crystal; symmetry; case; theory; remark; formation enthalpy [eV atom⁻¹]
RhCu₂Al₃; Fmm2, no. 42; -; SevenNet-l3i5 (machine-learned potential); -; -0.37
MoSn2; P6222; -; DFT (r2SCAN); -; 0.22
germanium diselenide; -; isolated sheet; PET-OMat-S+D3(BJ) (machine-learned potential); -; -0.07
Li3NbS2Te2; Cmm2; -; DFT (PBEsol); -; -0.82
YCu₃Te₃; R3̄, no. 148; -; DFT (PBEsol); -; -0.50
LiSbS₂; P3m1, no. 156; -; WC; -; -0.60
Sc₅In₂N₇; C2/m, no. 12; -; DFT (r2SCAN); -; -1.54
Sr6N2BiAs; Fm-3m; -; PET-OMAD-S (machine-learned potential); -; -0.95
Ta₅VC₂N₄; Cm, no. 8; -; PET-OMat-S (machine-learned potential); -; -0.88
Ti6CN5; C2/m; -; DFT (r2SCAN); -; -1.85
Zr₂NbN₃; C2/m, no. 12; -; MACE-MPA-0 (machine-learned potential); -; -1.48
CaHgFeF₆; P3̄1c, no. 163; -; PBE+U; -; -2.77
ZrMoS₄; P6̄m2, no. 187; -; DFT (LDA); doubtful: it includes the strain energy of another functional's geometry; -1.31
In₅GaAl₂P₆Sb₂; Pm, no. 6; -; DFT (LDA); doubtful: it includes the strain energy of another functional's geometry; -0.21
Mg₃SeTe₂; P3m1, no. 156; -; DFT (r2SCAN); -; -1.17
MgPtTiO4; Imma; -; DFT (PBEsol); -; -2.04